Simulation summary

| Compound | Space group | Theory | Result |
|---|---|---|---|
| Li<sub>2</sub>USeS<sub>2</sub> | C2/m | DFT-r2SCAN | μ_0M_s 0.18 T; spin polarisation at the Fermi level 100 % |
| BaNiF<sub>5</sub> | P2<sub>1</sub>2<sub>1</sub>2<sub>1</sub> | r2SCAN+U | elastic stiffness constant C<sub>11</sub> 65.9 GPa; elastic stiffness constant C<sub>12</sub> 44.0 GPa; elastic stiffness constant C<sub>13</sub> 29.4 GPa; elastic stiffness constant C<sub>22</sub> 84.6 GPa; elastic stiffness constant C<sub>23</sub> 44.1 GPa; elastic stiffness constant C<sub>33</sub> 126 GPa |
| RbTl<sub>2</sub>MoCl<sub>8</sub> | P2/m | r2SCAN+U+rVV10 | energy above the ground-state hull 97 meV atom⁻¹; density 4.31 g/cc; energy of formation including the spin-orbit interaction -1.214 eV/atom |
| Ba<sub>2</sub>Ni<sub>5</sub>Sn<sub>4</sub> | C2/m | DFT-r2SCAN | avg. Bader charge (Ba) 1.24 e; avg. Bader charge (Ni) -0.36 e; avg. Bader charge (Sn) -0.17 e |
| C<sub>7</sub>H<sub>6</sub>BNO<sub>2</sub> | P2<sub>1</sub>/c | r2SCAN+rVV10 | number of electrons in occupied 2p states per C atom 2.8; occupied C 2p band center relative to the valence band maximum -4.22 eV; number of electrons in occupied 1s states per H atom 0.6; occupied H 1s band center relative to the valence band maximum -5.69 eV; number of electrons in occupied 2p states per B atom 1.3; occupied B 2p band center relative to the valence band maximum -4.69 eV |
| RbAgSnBr<sub>4</sub> | P2<sub>1</sub>/m | r2SCAN+rVV10 | Ag–Br nearest-neighbor distance 2.56 angstrom; Sn–Br nearest-neighbor distance 2.79 angstrom; Rb–Br nearest-neighbor distance 3.22 angstrom |
| La3Ag9Zn2 | Immm | DFT-r2SCAN | imaginary part of the dielectric constant due to interband transitions at 3 eV 5.5; imaginary part of the dielectric constant due to interband transitions at 5 eV 6.2 |
| Ca<sub>3</sub>Co<sub>2</sub>Te<sub>2</sub>O<sub>12</sub> | P1 | r2SCAN+U | spacing between the uppermost valence band and the next one of like spin 0.04 eV |